Simulation summary

RPBE on rescaled r2SCAN geometries predicts that a free-standing 1.6 nm diameter [2-1-10] nanowire of Al3Ir [P63/mmc] (56 atoms per repeat, as Al42Ir14, 300 K, current along the wire) (remark: not checked against measurements; partly reconstructed from the ideal cut; a slightly lower magnetic state may exist) has a ballistic conductance of 7.46 G₀, a ballistic conductance per cross-sectional area of 0.282 ×10¹⁵ S/m², a ratio to the bulk's ballistic conductance per area of 1.09 and a ratio to the bulk's conductivity (at the same constant relaxation time) of 0.690. RPBE on rescaled r2SCAN geometries predicts that a free-standing 1.17 nm diameter [100] nanowire of OsAl [Pm-3m] (24 atoms per repeat, as Al12Os12, 300 K, current along the wire) (remark: not checked against measurements; functionals differ widely on its moments) has a ballistic conductance (Fermi level shifted by -0.2 eV) of 14.7 G₀, a ballistic conductance (Fermi level shifted by -0.1 eV) of 12.8 G₀, a ballistic conductance (Fermi level shifted by +0.1 eV) of 12.1 G₀ and a ballistic conductance (Fermi level shifted by +0.2 eV) of 11.5 G₀. r2SCAN predicts that a free-standing 0.92 nm diameter [100] nanowire of Ru2Al3 [I4/mmm] (15 atoms per repeat, as Al9Ru6, 300 K, current along the wire) (remark: not checked against measurements; another spin state competes) has a ballistic conductance (Fermi level shifted by -0.2 eV) of 7.70 G₀, a ballistic conductance (Fermi level shifted by -0.1 eV) of 6.12 G₀, a ballistic conductance (Fermi level shifted by +0.1 eV) of 6.95 G₀ and a ballistic conductance (Fermi level shifted by +0.2 eV) of 6.52 G₀. r2SCAN gives a suspended 0.57 nm diameter [110]-oriented nanowire of AuAl2 (purple gold) [#225] (6 atoms per unit cell, composition Al4Au2, T = 300 K, transport along the wire axis) (remark: not checked against measurements; partly reconstructed from the ideal cut; magnetic here, unlike the bulk, perhaps spuriously; another spin state competes) a ballistic conductance (Fermi level shifted by -0.2 eV) of 2.57 G₀, a ballistic conductance (Fermi level shifted by -0.1 eV) of 0.727 G₀, a ballistic conductance (Fermi level shifted by +0.1 eV) of 1.31 G₀ and a ballistic conductance (Fermi level shifted by +0.2 eV) of 2.25 G₀. PBEsol + non-self-consistent spin-orbit coupling on rescaled r2SCAN geometries gives a suspended 0.45 nm diameter [100]-oriented nanowire of Pt2Si (diplatinum silicide) [#139] (4 atoms per unit cell, composition Pt2Si2, T = 300 K, transport along the wire axis) (remark: not checked against measurements; gapped, so only thermal carriers conduct and the value is very unsure) a ballistic conductance of 0.583 G₀, a ballistic conductance per cross-sectional area of 0.290 ×10¹⁵ S/m², a ratio to the bulk's ballistic conductance per area of 0.604 and a ratio to the bulk's conductivity (at the same constant relaxation time) of 0.212. RPBE on rescaled r2SCAN geometries predicts that a suspended 0.74 nm diameter [2-1-10]-oriented nanowire of Re (rhenium) [#194] (temperature 300 K, axial current flow, 8 atoms in the 1D unit cell) (remark: not checked against measurements; partly reconstructed from the ideal cut) has a ballistic conductance (Fermi level shifted by -0.2 eV) of 7.64 G₀, a ballistic conductance (Fermi level shifted by -0.1 eV) of 6.58 G₀, a ballistic conductance (Fermi level shifted by +0.1 eV) of 7.09 G₀ and a ballistic conductance (Fermi level shifted by +0.2 eV) of 7.45 G₀. r2SCAN gives a free-standing 0.48 nm diameter [110] nanowire of OsSi [Pm-3m] (6 atoms per repeat, as Os3Si3, 300 K, current along the wire) (remark: not checked against measurements; partly reconstructed from the ideal cut; another spin state competes) a ballistic conductance (Fermi level shifted by -0.2 eV) of 1.26 G₀, a ballistic conductance (Fermi level shifted by -0.1 eV) of 1.62 G₀, a ballistic conductance (Fermi level shifted by +0.1 eV) of 1.07 G₀ and a ballistic conductance (Fermi level shifted by +0.2 eV) of 2.68 G₀. PBEsol on rescaled r2SCAN geometries predicts that a suspended 0.99 nm diameter [110]-oriented nanowire of Os2Al3 [#139] (25 atoms per unit cell, composition Al15Os10, T = 300 K, transport along the wire axis) (remark: not checked against measurements; partly reconstructed from the ideal cut; functionals differ widely on its moments) has a ballistic conductance (Fermi level shifted by -0.2 eV) of 4.35 G₀, a ballistic conductance (Fermi level shifted by -0.1 eV) of 4.25 G₀, a ballistic conductance (Fermi level shifted by +0.1 eV) of 3.23 G₀ and a ballistic conductance (Fermi level shifted by +0.2 eV) of 3.73 G₀.